First-principles data

According to GGA-PBEsol, adsorbed atomic Si on the (111) surface of Cu (Fm-3m) (unreconstructed, with the A step (close-packed, with a square microfacet), on the vicinal (557) surface with terraces 12.4 Å wide, one Si per 7.6 Å of step, with Si in the terrace's middle, in an hcp hollow, bonded to 3 Cu of the terrace) (remark: converged only to about 0.04 eV) has a work function change relative to the clean surface of 0.02 eV. At the GGA-PBEsol level, a foreign Co atom on the (0001) crystal face of ruthenium (P63/mmc, No. 194) (substitutional Co on a top-layer Ru site at the bottom of the B-type step (close-packed, triangular microfacet), one every 8.1 Å along the step, unreconstructed stepped (01-19) surface with alternating A/B steps and terraces averaging 10.5 Å wide) (remark: converged only to about 0.04 eV) shows a work function change relative to the clean surface of 0.02 eV.